Calculated properties

KAuH2O2 (space group Pm, #6) was studied in DFT-PBEsol, where its mean Au-site bond distance (CN = 9) equals 2.487 Å.